DFT results

monoclinic I2S2Ti [C2/m]
functional: r²SCAN+D3(BJ)
average layer-to-layer distance: 6.877 Å

orthorhombic Al3CuIr4 [Fmmm]
functional: PET-OMAD-S (machine-learned potential)
volume: 13 Å^3/atom